Computed values

γ-Bi$_{2}$Sn$_{2}$O$_{7}$ by TM → theoretical bandgap energy 2.64 eV; vs expt.: Bi2Sn2O7 (phase not stated): optical gap = 2.75 eV (Tauc plot, hydrothermal powder, UV-vis diffuse reflectance)
lanthanum zirconium sulfide La$_{2}$Zr$_{2}$S$_{7}$ (Fd$\bar{3}$m, No. 227) by HSE → theoretical bandgap energy 2.29 eV
ErOF (Cmme, No. 67) by r2SCAN-L → theoretical bandgap energy 1.62 eV
ordered Ga$_{0.75}$Al$_{0.25}$P$_{0.25}$As$_{0.75}$ (Pmm2, No. 25) by evGW0@PBEsol → theoretical bandgap energy 1.83 eV
scandium oxide ScO$_{2}$ (C2/m, No. 12) by GGA-PBEsol → theoretical bandgap energy 3.40 eV
iron aluminum silicide FeAlSi$_{2}$ (Cmcm, No. 63), uniaxial strain ε = +4.5% along [001] by r²SCAN → theoretical bandgap energy 0.00 eV
Cu2CdGeTe4 (I-42m), +4.5% shear strain between [110] and [001] by HSE → theoretical bandgap energy 0.64 eV
neptunium hydride NpH$_{2}$ (Fm$\bar{3}$m, No. 225), +0.8% (001) biaxial strain by TASK (remark: not the ground state) → theoretical bandgap energy 0.00 eV